First-principles data

Calculations on the (11-20) surface of PdBi [P6$_3$/mmc, hexagonal] (slab thickness = 6.5 Å) with PET-MAD-S 1.6 (machine-learned potential) yield an E$_{surf}$ of 0.80 J m-2.